Calculated properties

K2HgBiF6 (Fm-3m) by PBEsol => formation energy -2.2 eV per atom
cubic cadmium indium germanide (CdInGe) (F-43m) by PET-OMAD-S (machine-learned potential) => volume 25 Å3/atom
Ti2ReRu (Fm-3m) by PBE => volume 15 Å3/atom
orthorhombic ordered FeS0.25Te0.75 (Pmm2), -1% biaxial strain in the (100) plane by BLYP (remark: doubtful: it relaxed to a cell whose proportions differ from the given one's by over 8%) => density of states within about 0.2 eV of the Fermi energy 0.776 states/eV per atom, spin polarization near the Fermi level 21.78 %, largest on-site spin moment 2.661 μ_B, E_strain 4.135 meV atom⁻¹, average in-plane stress (tensile positive) 0.634 GPa